Computed values

MnP-type NiSi (110) twin boundary with Ru in place of Si, areal solute density 1.47 atoms/nm² / r2SCAN meta-GGA (remark: not checked against measurements) / segregation energy relative to the equivalent site in bulk NiSi (negative if bound), most stable site -1.20 eV